Ti₅CoSb₂ in I4/mcm, no. 140, (100) biaxial strain, ε = +3% by r²SCAN+rVV10 → density of states within about 0.4 eV of the Fermi energy 1.217 states/eV per atom
HfTaTi₂O₈ in Pmmm, no. 47 by r²SCAN (remark: doubtful: the cells may be in different spin or electronic states, so their differences needn't come from the stated change) → density of states within about 0.4 eV of the Fermi energy 0.357 states/eV per atom
WCoNiPdSi₈ in R3m, no. 160 by PBE → density of states within about 0.4 eV of the Fermi energy 0.307 states/eV per atom
YSc₆N₇ in R3̄m, no. 166, (0001) plane strained biaxially by -1.5%, remaining dimensions unchanged by PBEsol → density of states within about 0.4 eV of the Fermi energy 0.046 states/eV per atom, E_strain 8.974 meV per atom, average in-plane normal stress (+ tensile, − compressive) -8.197 GPa
FePtNi₆ in Cmcm, no. 63, (010) biaxial strain, ε = -0.75% by rVV10 → density of states within about 0.4 eV of the Fermi energy 1.181 states/eV per atom, spin polarisation of the electronic states near the Fermi level -49.53 %, largest atomic spin magnetic moment 2.821 Bohr magnetons
RuCoNi₂Si₈ in P2/m, no. 10 by PBE → density of states within about 0.4 eV of the Fermi energy 0.255 states/eV per atom
TaSiC₂ in P3m1, no. 156 by PBE → density of states within about 0.4 eV of the Fermi energy 0.316 states/eV per atom
Ni₇Al₂Pb₂ in P6̄m2, no. 187 by AM05 → density of states within about 0.4 eV of the Fermi energy 0.599 states/eV per atom